Within scalar-relativistic ωB97M-V, an isolated neutral V–Ta atom pair (lowest-energy state found, separate α and β spatial orbitals) (remark: unlike r2SCAN's) is found to have a net number of unpaired spins (0.35 Å apart) of 0.00 and a net number of unpaired spins (1.8 Å apart) of 2.

Within scalar-relativistic r²SCAN, an isolated neutral Ne–Nb atom pair (lowest-energy state found, separate α and β spatial orbitals) is found to have a net number of unpaired spins (0.5 Å apart) of 1, a net number of unpaired spins (0.6 Å apart) of 1, a net number of unpaired spins (0.7 Å apart) of 1, a net number of unpaired spins (0.8 Å apart) of 1, a net number of unpaired spins (0.9 Å apart) of 1 and a net number of unpaired spins (1 Å apart) of 1.

an isolated neutral Mo–Hg atom pair (lowest-energy state found, separate α and β spatial orbitals) was studied in scalar-relativistic Hartree-Fock (remark: unlike r2SCAN's), where its net number of unpaired spins (1.6 Å apart) equals 6.

Within scalar-relativistic MP2, an isolated neutral P–Ti atom pair (lowest-energy state found, separate α and β spatial orbitals) (remark: unlike r2SCAN's) is found to have a net number of unpaired spins (0.9 Å apart) of 1, a net number of unpaired spins (1.2 Å apart) of 3, a net number of unpaired spins (1.3 Å apart) of 1, a net number of unpaired spins (1.4 Å apart) of 1 and a net number of unpaired spins (1.5 Å apart) of 1.

an isolated neutral As–Te atom pair (lowest-energy state found, separate α and β spatial orbitals) was studied in scalar-relativistic r²SCAN, where its net number of unpaired spins (1.4 Å apart) equals 1, its net number of unpaired spins (1.5 Å apart) equals 1, its net number of unpaired spins (1.6 Å apart) equals 1, its net number of unpaired spins (1.8 Å apart) equals 1, its net number of unpaired spins (2 Å apart) equals 1 and its net number of unpaired spins (2.2 Å apart) equals 1.

Within scalar-relativistic MP2, an isolated neutral N–Kr atom pair (lowest-energy state found, separate α and β spatial orbitals) (remark: unlike r2SCAN's) is found to have a net number of unpaired spins (0.3 Å apart) of 3.

an isolated neutral B–Bi atom pair (lowest-energy state found, separate α and β spatial orbitals) was studied in scalar-relativistic r²SCAN, where its net number of unpaired spins (0.6 Å apart) equals 0.00, its net number of unpaired spins (0.7 Å apart) equals 0.00, its net number of unpaired spins (0.8 Å apart) equals 0.00, its net number of unpaired spins (0.9 Å apart) equals 0.00, its net number of unpaired spins (1 Å apart) equals 0.00 and its net number of unpaired spins (1.1 Å apart) equals 0.00.

Within scalar-relativistic Hartree-Fock, an isolated neutral Sr–Hf atom pair (lowest-energy state found, separate α and β spatial orbitals) (remark: unlike r2SCAN's) is found to have a net number of unpaired spins (1 Å apart) of 2, a net number of unpaired spins (1.2 Å apart) of 4, a net number of unpaired spins (2.4 Å apart) of 2, a net number of unpaired spins (2.6 Å apart) of 2 and a net number of unpaired spins (2.8 Å apart) of 2.

an isolated neutral C–Mn atom pair (lowest-energy state found, separate α and β spatial orbitals) was studied in scalar-relativistic LDA (remark: unlike r2SCAN's), where its net number of unpaired spins (0.7 Å apart) equals 1 and its net number of unpaired spins (0.9 Å apart) equals 1.

an isolated neutral Co–Nb atom pair (lowest-energy state found, separate α and β spatial orbitals) was studied in scalar-relativistic Hartree-Fock (remark: unlike r2SCAN's), where its net number of unpaired spins (0.5 Å apart) equals 2.

Within scalar-relativistic CCSD(T), an isolated neutral Tc–Tl atom pair (lowest-energy state found, separate α and β spatial orbitals) (remark: unlike r2SCAN's) is found to have a net number of unpaired spins (1.5 Å apart) of 0.00.

an isolated neutral Br–Tc atom pair (lowest-energy state found, separate α and β spatial orbitals) was studied in scalar-relativistic MP2 (remark: unlike r2SCAN's), where its net number of unpaired spins (1.5 Å apart) equals 0.00.

an isolated pair of neutral Ne and Ba atoms (lowest electronic state found, spin-unrestricted) was studied in scalar-relativistic Hartree-Fock (remark: unlike r2SCAN's), where its net number of unpaired spins (0.4 Å apart) equals 4.

an isolated neutral S–Rh atom pair (lowest-energy state found, separate α and β spatial orbitals) was studied in scalar-relativistic MP2 (remark: unlike r2SCAN's), where its net number of unpaired spins (0.9 Å apart) equals 1, its net number of unpaired spins (1.4 Å apart) equals 1 and its net number of unpaired spins (1.5 Å apart) equals 1.

Within scalar-relativistic CCSD(T), an isolated neutral Kr–Rh atom pair (lowest-energy state found, separate α and β spatial orbitals) (remark: less sure, as one determinant describes the pair poorly; unlike r2SCAN's) is found to have a net number of unpaired spins (2.6 Å apart) of 1.

an isolated neutral He–Hg atom pair (lowest-energy state found, separate α and β spatial orbitals) was studied in scalar-relativistic r²SCAN, where its net number of unpaired spins (0.35 Å apart) equals 2, its net number of unpaired spins (0.4 Å apart) equals 2, its net number of unpaired spins (0.45 Å apart) equals 0.00, its net number of unpaired spins (0.5 Å apart) equals 0.00, its net number of unpaired spins (0.6 Å apart) equals 0.00 and its net number of unpaired spins (0.7 Å apart) equals 0.00.